DFT results

[DFT (PBEsol)] AgHfSc2 (space group P4/mmm): elastic constant C44 = 58.80 GPa, Drude plasma energy (mean over directions) = 3.990 eV, Drude plasma energy (in the basal plane) = 4.259 eV, Drude plasma energy (along c) = 3.388 eV, resistivity times mean free path, ρλ (mean over directions) = 11.73 10⁻¹⁶ Ω m², resistivity times mean free path, ρλ (in the basal plane) = 10.24 10⁻¹⁶ Ω m²